Calculations on Be on Ga's site next to interstitial Li in wurtzite GaN (P63mc) (charge 0, atom: N with 1 Be at 1.70 Å and 3 Ga at 1.94 to 1.95 Å, 1.7 Å from the defect) with r2SCAN meta-GGA yield a Bader charge of N (ground state) of -1.78 e and a change in the Bader charge of N (from the perfect crystal) of -0.17 e.